Free holes in rankinite (Ca3Si2O7) was studied in r2SCAN with spin–orbit coupling, where its Seebeck coefficient at 900 K and a carrier concentration of 1e+18 cm⁻³ equals 776 μV K⁻¹, its Seebeck coefficient at 900 K and a carrier concentration of 1e+19 cm⁻³ equals 577 μV K⁻¹, its Seebeck coefficient at 900 K and a carrier concentration of 1e+20 cm⁻³ equals 379 μV K⁻¹ and its Seebeck coefficient at 900 K and a carrier concentration of 1e+21 cm⁻³ equals 185 μV K⁻¹.
Electrons as charge carriers in tetragonal KInTe2 in I4/mcm, No. 140 was studied in r2SCAN with spin–orbit coupling, where its Seebeck coefficient at 900 K and a carrier concentration of 1e+18 cm⁻³ equals -557 μV K⁻¹, its Seebeck coefficient at 900 K and a carrier concentration of 1e+19 cm⁻³ equals -366 μV K⁻¹, its Seebeck coefficient at 900 K and a carrier concentration of 1e+20 cm⁻³ equals -209 μV K⁻¹ and its Seebeck coefficient at 900 K and a carrier concentration of 1e+21 cm⁻³ equals -96 μV K⁻¹.